Calculated properties

WSSe [P-3m1] / PBE+D3(BJ) / average volume per atom: 18.6 Å³/atom
Al8N5P3 [P3m1], Pb atom occupying an Al lattice site (PbAl) (site 5 of 8), 4.17% Pb-doped / GGA-PBE / density of states within about 0.4 eV of the Fermi energy: 0.059 states/eV per atom